Task: estimate the SevenNet-l3i5 (machine-learned potential) result for a neutral Sc-on-Al antisite defect (site 1 of 2) in Sc-Ag-Al compound Sc4AgAl3 in Pmmm, No. 47 (32-atom supercell, referenced to the pure elements).
Answer: defect formation energy 0.9 eV

Q: What does PBEsol+DMFT give for a neutral Co-site vacancy (site 1 of 3) in Mn-Co-Pt compound Mn6Co5Pt in Immm, No. 71 (supercell of 24 atoms)?
A: The largest lasting moment of a d shell in the paramagnet is 3.467 μB and the largest instantaneous moment of a d shell is 3.646 μB.

Q: What does DFT-r2SCAN give for the Pt-Cu-Ag compound PtCu4Ag in C2/m, No. 12?
A: The density of states within about 0.4 eV of the Fermi level is 0.317 states/eV per atom and the energy of mixing from PtCu5 and PtAg5 in the C2/m structure is 25.80 meV/atom.

Task: estimate the r2SCAN+SOC result for the (001) face of Ta-Nb-Mo compound Ta5NbMo6 in Immm, No. 71 (6.8 Å thin film) (remark: doubtful: it includes the strain energy of another functional's geometry).
Answer: surface energy 3.0 J/m²

Task: estimate the r2SCAN+SOC result for the (10-10) face of La-Pt-Pd-In compound LaPtPdIn in P63mc, No. 186 (4.0 Å thin film).
Answer: work function 3.2 eV

Task: estimate the DFT-HSE06 result for the (11-20) surface of ScMoC2 in P63/mmc (6.2 Å film) (remark: doubtful: it includes the strain energy of another functional's geometry).
Answer: surface energy 2.7 J/m²

Task: estimate the DFT-PBEsol result for the (11-20) face of SnGe3S2Se2 in R3m, No. 160 (3.9 Å thin film).
Answer: surface energy 0.2 J/m²

Task: estimate the AM05 result for a neutral P-on-Ga antisite defect (site 3 of 3) in Ga3Al2N4P in Cm, No. 8 (30-atom supercell, referenced to the pure elements) (remark: doubtful: it includes the strain energy of another functional's geometry).
Answer: defect formation energy 2.5 eV

Task: estimate the rev-vdW-DF2 result for Sb3As5Se12 in Pm, No. 6.
Answer: mean electron mass 0.32 electron masses

Task: estimate the MACE-MPA-0 (machine-learned potential) result for a neutral O vacancy (site 3 of 4) in BaNpP2O8 in C2/c (48-atom cell, from the pure elements).
Answer: defect formation energy 4.7 eV

Task: estimate the DFT-HSE06 result for Br on the S site (site 1 of 2) in Pb7S3Se4 in C2/m, No. 12 (sublattice concentration 1/9).
Answer: substitution energy 0.1 eV

Q: What does DFT-PBEsol give for a neutral Ge vacancy (site 6 of 7) in SnGe7SeTe7 in P1 (32-atom cell)?
A: The mean outward shift of the defect site's first shell of neighbours is 0.003 Å and the largest shift of a host atom is 0.346 Å.

Task: estimate the DFT-HSE06 result for the (100) face of Rb2HgGeSe4 in I-4, No. 82 (15.5 Å thin film).
Answer: surface energy 0.1 J/m²

Q: What does DFT-r2SCAN give for the potassium rubidium silver oxide K2RbAg3O6 in P2/m, No. 10?
A: The energy of formation is -0.8 eV per atom.

Q: What does N12 give for La4SbS3 in Pmmm, No. 47?
A: The density of states within about 0.4 eV of the Fermi level is 0.804 states/eV per atom.

Q: What does PET-MAD-S 1.6 (machine-learned potential) give for Rh3Cu in P-6m2?
A: The bulk modulus is 223 GPa.

Q: What does MACE-MPA-0 (machine-learned potential) give for the (10-10) surface of Na6OTe2 in P-3m1 (5.9 Å film)?
A: The surface energy is 0.4 J/m².

Task: estimate the DFT-PBEsol result for the (11-20) face of Ga4NP2Sb in P3m1, No. 156 (3.8 Å thin film).
Answer: electron affinity 3.7 eV

Q: What does BLYP+D3(BJ) give for the (001) face of Ag2SeO4 (silver selenate) in Fddd, No. 70 (6.3 Å thin film) (remark: doubtful: it includes the strain energy of another functional's geometry)?
A: The surface energy is 0.7 J/m².

Q: What does PET-OMat-S (machine-learned potential) give for Ti2Co2Cu in P4/mbm?
A: The lowest optical phonon at the zone centre (negative if imaginary) is 58.61 cm⁻¹.

Task: estimate the DFT-PBEsol result for Zn on the Cu site (4-fold site) in strontium copper oxide SrCu7O12 in Im-3, No. 204 (sublattice concentration 1/14).
Answer: substitution energy -0.8 eV

Task: estimate the optPBE-vdW result for a neutral Zn-on-Ir antisite defect (next to 4 Ir, 6 Ti and 2 Zn) in Ti-Ir-Zn compound Ti5Ir6Zn in C2/m, No. 12 (24-atom supercell, referenced to the pure elements) (remark: doubtful: it includes the strain energy of another functional's geometry).
Answer: defect formation energy 1.4 eV

Q: What does HSE12 give for the (11-20) face of Y2CN2O2 in P-3m1, No. 164 (5.5 Å thin film) (remark: doubtful: it includes the strain energy of another functional's geometry)?
A: The surface energy is 1.1 J/m².

Task: estimate the DFT-r2SCAN result for a neutral Al-site vacancy (next to 4 Rh and 4 Ru) in Ru-Rh-Al compound Ru2RhAl3 in P4/mmm, No. 123 (supercell of 24 atoms).
Answer: density of states within about 0.4 eV of the Fermi level 0.704 states/eV per atom

Q: What does PET-OMat-S (machine-learned potential) give for the Y-Au compound Y3Au5 in P-62m, No. 189?
A: The shear modulus (Hill average) is 31.76 GPa, the Young's modulus (Hill average) is 85.10 GPa, the elastic constant C11 is 135.6 GPa, the elastic constant C12 is 70.82 GPa, the elastic constant C13 is 70.15 GPa and the elastic constant C33 is 107.9 GPa.

Task: estimate the DFT-PBEsol result for the zirconium tantalum nitride ZrTaN3 in Pnma, No. 62.
Answer: calculated band gap 0.0 eV

Q: What does r2SCAN+D4 give for a neutral Te-site vacancy (site 4 of 4) in a sheet of Ga6Te4SeS (supercell of 60 atoms)?
A: The calculated widest gap near the Fermi level is 1.305 eV and the calculated gap between filled and empty levels is 1.305 eV.

Task: estimate the DFT (LDA) result for the (110) face of Ba-Cd compound BaCd in Pm-3m, No. 221 (14.7 Å thin film).
Answer: density of states within about 0.2 eV of the Fermi level 0.858 states/eV per atom

Q: What does DD-PBE0 give for a neutral Na-site vacancy in cesium potassium sodium telluride CsKNa2Te2 in P4mm, No. 99 (supercell of 24 atoms)?
A: The calculated gap between filled and empty levels is 0.000 eV and the largest spin moment on one atom is 0.214 μB.

Task: estimate the LDA (VWN) result for the (0001) surface of Ti2TaMo2 in R-3m (9.2 Å film).
Answer: calculated band gap 0.0 eV

Q: What does DD-RSH-CAM give for Ru substituting for Ta in M'-YTaO4 in P2/c (1 in 4) (remark: doubtful: differences from other cells or methods may come from unequal k-meshes, smearings or other settings)?
A: The largest spin moment on one atom is 1.849 μB.

Task: estimate the DFT-PBEsol result for ordered AlAs0.25Sb0.75 in I-42m, No. 121.
Answer: transverse speed of sound in a polycrystal 2.737 km/s and elastic Debye temperature 300.2 K